Simulation summary

r2SCAN with HSE06 band edges predicts that Eu on the Ba site (EuBa) in BaAl(BO$_{3}$)F$_{2}$ in P$\bar{6}$2c (growth conditions giving the lowest defect formation energy) has a defect formation enthalpy with the Fermi energy at midgap of 0.49 eV. r2SCAN with HSE06 band edges gives a vanadium interstitial in pucherite (BiVO$_{4}$) (growth conditions giving the lowest defect formation energy) (remark: further charges may be stable) a defect formation enthalpy with the Fermi energy at midgap of -1.07 eV. r2SCAN+rVV10 with HSE06 band edges gives O on the N site (ON) in hexagonal antiperovskite Ba$_{3}$SbN (growth conditions giving the lowest defect formation energy) (remark: further charges may be stable) a defect formation enthalpy with the Fermi energy at midgap of -0.54 eV. r2SCAN with HSE06 band edges gives a Mg-on-Pt antisite defect (MgPt) in MgPd$_{2}$PtO$_{6}$ in Cmmm (host decomposition products as atomic reservoirs) a defect formation enthalpy with the Fermi energy at midgap of 0.85 eV. r2SCAN+rVV10 with HSE06 band edges gives Gd on the Sn site (GdSn) in SrSn$_{3}$S$_{4}$ in Pm (Wyckoff 1a (0.21, 0, 0.51), at the chemical potential limit that most favors the defect) (remark: further charges may be stable) a defect formation enthalpy with the Fermi energy at midgap of 0.79 eV. r2SCAN with HSE06 band edges gives Gd on the Zn site (GdZn) in ZnBeGe$_{2}$N$_{4}$ in I$\bar{4}$ (host decomposition products as atomic reservoirs) a defect formation enthalpy with the Fermi energy at midgap of 2.75 eV. r2SCAN with HSE06 band edges predicts that Mg on Y's site in YCuW2O8 in P-1 (in the growth that favours it most) (remark: further charges may be stable) has a defect formation enthalpy with the Fermi energy at midgap of -0.02 eV. r2SCAN with HSE06 band edges gives a Se interstitial (Se$_\text{i}$) in ordered BeSe$_{0.5}$S$_{0.5}$ in I$\bar{4}$2d (growth conditions giving the lowest defect formation energy) a defect formation enthalpy with the Fermi energy at midgap of 4.01 eV. r2SCAN with HSE06 band edges gives S on N's site in Zn2AlO2N in Cmc21 (in equilibrium with the phases into which the crystal would decompose) (remark: further charges may be stable) a defect formation enthalpy with the Fermi energy at midgap of 1.61 eV. r2SCAN with HSE06 band edges gives W on the Ta site (WTa) in double perovskite Ba$_{2}$InTaO$_{6}$ (growth conditions giving the lowest defect formation energy) (remark: further charges may be stable) a defect formation enthalpy with the Fermi energy at midgap of -0.42 eV. r2SCAN with HSE06 band edges gives Nb on Zr's site in Hf7ZrO16 in P1 (in the growth that favours it most) a defect formation enthalpy with the Fermi energy at midgap of -0.44 eV. r2SCAN with HSE06 band edges gives Nb on Ti's site in Bi4Ti3O12 in Pc (site 2a at 0.83 0.25 0.49, in the growth that favours it most) (remark: further charges may be stable) a defect formation enthalpy with the Fermi energy at midgap of -0.34 eV.